First-principles data

[r2SCAN+rVV10] Co4V3Ge2Si2 in No. 71: density of states within about 0.4 eV of the Fermi level = 0.833 states/eV per atom
[BEEF-vdW] trigonal Ge2Sb2Te5, +3% [1-100]/[0001] shear strain (remark: doubtful: the k-mesh, or the interpolation on it, may be too coarse): density of states within about 0.2 eV of the Fermi level = 0.134 states/eV per atom
[HSE06] Li2SiS2Se in Imm2: calculated smallest direct gap = 3.038 eV
[r²SCAN] Al2Cr3B2 in No. 65, ε_biax = -1% in the (001) plane (remark: not the ground state): lattice constant a = 2.904 Å, lattice constant b = 16.95 Å, lattice constant c = 2.969 Å, density = 5.263 g/cm³, mean distance to the nearest neighbour = 2.127 Å, shortest distance from Al to its first shell of neighbours = 2.241 Å
[LDA+U] FeKO6I in No. 149, pressure: 5 GPa (remark: doubtful: it relaxed to a cell whose proportions differ from the given one's by over 8%): volume = 13.2 Å³ per atom
[r2SCAN+D3(BJ)] C4H10N2O2 in No. 62: calculated smallest direct gap = 4.848 eV
[r2SCAN+D3(BJ)] antiperovskite SnCa3O in No. 221, pressure: 1 GPa (remark: doubtful: the gap is so narrow that the bands may be crossed or inverted): calculated smallest direct gap = 0.093 eV
[r2SCAN+rVV10] Pb5S2I6 in No. 12: hole mass (harmonic mean over directions) = 0.785 m_e
[N12] ZrVMo2N4 in P2/m, P2/m order with 44% unlike pairs: density of states within about 0.4 eV of the Fermi level = 0.490 states/eV per atom
[HSE06@PBE] CuAu-ordered Ga2PAs, ε_biax = +2% in the (001) plane: calculated band gap = 1.61 eV [experiment: unstrained GaP0.5As0.5 (alloy, F-43m): band gap 2.05 eV]
[PET-OMat-S (machine-learned potential)] Ti2Sr2O5 in No. 47: volume = 13.6 Å³ per atom
[WC] SnSb3 in No. 139 (remark: doubtful): mean Fermi velocity = 8.756 10⁵ m/s
[HSE06] AuCaF5 in No. 2: bulk modulus = 14 GPa
[r²SCAN] Mn2Fe3Ge in P63/mmc: density of states within about 0.4 eV of the Fermi level = 0.697 states/eV per atom, spin polarisation near the Fermi level = -35.44 %, shear modulus (Hill average) = 76.41 GPa, Young's modulus (Hill average) = 189.0 GPa, elastic constant C11 = 221.5 GPa, elastic constant C12 = 71.36 GPa
[PBEsol] Al2Ag3Ta in No. 194: bulk modulus = 129 GPa
[r2SCAN+D3(BJ)] orthorhombic Sb2Se3 in Pnma, +3% shear strain between [001] and [010]: hole mass (harmonic mean over directions) = 0.555 m_e, energy relative to the unstrained cell = 1.942 meV/atom, shear stress = 0.747 GPa
[PBEsol] ZrFeMnGe2 in No. 119: lattice constant a = 3.745 Å, lattice constant c = 10.54 Å, density = 7.807 g/cm³, mean distance to the nearest neighbour = 2.464 Å, shortest distance from Fe to its first shell of neighbours = 2.352 Å, longest distance from Fe to its first shell of neighbours = 2.648 Å
[PBEsol] LiScHfCoCu2Al3 in Pm: formation energy = -0.34 eV per atom
[PBEsol] Ga3Al5P4As4 in No. 1, uniaxial strain ε = -3% along [100]: lattice constant a = 6.755 Å, lattice constant b = 7.094 Å, lattice constant c = 7.313 Å, density = 4.631 g/cm³, mean distance to the nearest neighbour = 2.500 Å, shortest distance from As to its first shell of neighbours = 2.548 Å
[N12] AuY3 in No. 63: calculated band gap = 0.00 eV
[HSE06] Y3PSb2 in No. 164 (remark: without LO-TO splitting): highest zone-center phonon frequency = 263 cm⁻¹
[PET-OMat-S (machine-learned potential)] LuLa6Se8 in No. 225: bulk modulus = 58 GPa
[PBEsol] Ta2CoAg in Pmm2: density of states within about 0.2 eV of the Fermi level = 1.025 states/eV per atom, mean Fermi velocity = 2.621 10⁵ m/s, spin polarisation near the Fermi level = -1.46 %, largest spin moment on one atom = 0.146 μB
[MACE-MPA-0 (machine-learned potential)] GaInS3 in No. 194: formation energy = -0.51 eV per atom